Simulation summary

1. amorphous SiO2 with 2.1 OSiMe3 and 2.1 OH per nm², etch step (*O)3Si(OH) + HF(g) + NH3(g) → (*O)2SiF(OH) + *OH + NH3(g) (HF breaking the Si-O back bond, with NH3 as the proton's relay), at the Si that starts bonded to O at 1.60, O at 1.61, O at 1.62 and O at 1.65 Å, whose 1.61 Å bond breaks, 1.45 nm² cell: RPBE//r2SCAN+rVV10 (remark: r2SCAN+rVV10 missed its lab check on barriers; a better way to the gas may need less; a lower path may exist; a proton is already shared or passed in the adsorbed state; one patch of a glass that a learned potential made; one site of one small amorphous model) overall barrier (largest rise from any state to a later one, desorption included) 1.65 eV